First-principles data

- Ce3MnBi5 (P63/mcm): r2SCAN+rVV10 magnetic moment per atom 0.8 μB per atom
- HfTa5C4 (C2/m): DFT-r2SCAN electron occupation of the 5d subshell per hafnium atom 3.0, electron occupation of the 5d subshell per tantalum atom 3.8, occupied Ta 5d band center relative to the Fermi level -3.19 eV, electron occupation of the 2p subshell per carbon atom 3.3, occupied C 2p band center relative to the Fermi level -4.54 eV
- Ag2CuNpO6 (C2/m): r2SCAN+U dNN(Cu–O) 1.86 Å, dNN(Np–O) 1.86 Å, dNN(Ag–O) 2.22 Å
- ordered BaSn₀.₅Ge₀.₅ (Amm2): DFT-r2SCAN electric field gradient Vzz at Sn -20.1 ×10²¹ V/m², EFG asymmetry parameter η at the Sn site 0.73, electric field gradient Vzz at Ge -11.6 ×10²¹ V/m², EFG asymmetry parameter η at the Ge site 0.67, Ge NQCC (absolute value) 54.8 MHz, highest ν_NQR(Ge) 8.79 MHz
- ordered NaAlTe₀.₅S₁.₅ (C2): r2SCAN+rVV10 dNN(Al–S) 2.25 Å, dNN(Al–Te) 2.61 Å, dNN(Na–S) 2.75 Å
- titanium ditelluride (R3̄m): r2SCAN+rVV10 interband contribution to ε2 at 3 eV 11, interband contribution to ε2 at 5 eV 7.0
- MgPtSn (Pnma): DFT-r2SCAN Pt 5d PDOS at EF (states/eV/Pt atom) 0.16, Sn 5s PDOS at EF (states/eV/Sn atom) 0.036, Sn 5p PDOS at EF (states/eV/Sn atom) 0.37
- CaInGa (P6₃mc): DFT-r2SCAN unscreened plasma frequency 1.82 eV, rms Fermi velocity ⟨v_F²⟩^(1/2) 5.58 ×10⁵ m/s, resistivity–mean free path product (ρλ) 87.3 ×10⁻¹⁶ Ω m², smallest principal plasma frequency 1.30 eV, largest principal plasma frequency 2.03 eV, electrical resistivity times electron mean free path (ρ·λ) for transport along the best axis 71.1 ×10⁻¹⁶ Ω m²